DFT results

With DFT (r2SCAN), we obtain for Zr11Pb2N10 [No. 164] a density of 7.94 g/cm³, an energy above competing phases of 35 meV/atom, a cohesive energy of 6.74 eV/atom and a states at Fermi level of 0.25 per eV per atom.

Calculations on a substitutional lanthanum impurity at the strontium site (La_Sr) in ZrSrBaO4 [No. 113] with a hydrogen-like model (on r²SCAN's band mass) (remark: a hydrogen-like estimate) yield a dopant donor level below the conduction-band bottom of 0.01 eV and a defect's deepest level, from the nearer band edge of 0.01 eV.

With DD-r²SCANH, we obtain for AlNdO3 perovskite [No. 167] (remark: 4f levels left out) a computed band gap of 6.8 eV.

Calculations on the (11-1) surface of Rb8WMo8Sb6TeO48 [C2] with DFT (r2SCAN) yield a surface energy of 0.5 J/m2.

Calculations on La2CsTe3 [No. 194] with r²SCAN+rVV10 yield a density of 5.58 g/cm³, an energy above competing phases of 9 meV/atom, a cohesive energy of 4.57 eV/atom and a states at Fermi level of 0.34 per eV per atom.

Calculations on VGaAc2O6 [No. 87] with hybrid DFT (HSE06) yield a computed band gap of 2.9 eV.

Calculations on a (123)-oriented Co6Mn5Si surface [No. 71] with DFT (r2SCAN) yield a surface energy of 2.5 J/m2.

Calculations on a neutral O vacancy in pyrochlore Y2Ti2O7 [Fd-3m] (O-rich) with DFT (r2SCAN) yield a formation energy of 5.5 eV.

Calculations on the (101) surface of CsPt2Te3 [Pmmn] with r²SCAN+rVV10 yield a work function of 4.0 eV.

Measurements on GaAs0.25Sb0.75 (alloy, F-43m) find a band gap of 0.68 eV (polycrystal, 300 K, optical). With hybrid DFT (HSE06), we obtain for Ga4Sb3As [No. 31] a computed least direct gap of 0.85 eV and a computed band gap with spin-orbit coupling of 0.64 eV.

Calculations on Cu2NiMn3O8 [Cm] with r²SCAN+U yield a density of 5.46 g/cm³ and an energy above competing phases of 47 meV/atom.

With hybrid DFT (HSE06), we obtain for Al2CuNdLa2O9 [No. 13] (remark: 4f levels left out) a computed band gap of 1.9 eV.

Calculations on Fe2Mn2Sr6O13 [No. 65] with DFT (r2SCAN) yield a volume of 13 Å³/atom.

Calculations on a (101)-oriented Bi2Ru surface [No. 58] (slab: large) with RPBE yield an adsorption energy of H by RPBE of -0.22 eV, an adsorption energy of S by RPBE of -0.48 eV and an adsorption energy of H less that of S by RPBE of 0.26 eV.

With r²SCAN+rVV10, we obtain for Pt3Mg [No. 139] a shear modulus of 84 GPa and a Young's modulus of 223 GPa.

With hybrid DFT (HSE06), we obtain for Ba4SiTe2 [I-42d] a computed least direct gap of 1.02 eV and a computed band gap with spin-orbit coupling of 1.00 eV.